At the PET-OMat-S (machine-learned potential) level, trigonal CaMgCo2Si2 (space group P-3m1) shows an enthalpy of formation of -0.41 eV per atom.
At the MACE-MPA-0 (machine-learned potential) level, trigonal CoNi3Ag2 (space group P3m1) shows an elastic stiffness c44 of 30.98 GPa, an isotropic Poisson ratio (VRH) of 0.350, a longitudinal sound speed in the polycrystalline material of 4.727 km/s, a polycrystalline transverse sound velocity of 2.269 km/s and an elastic Debye temperature θD of 319.7 K.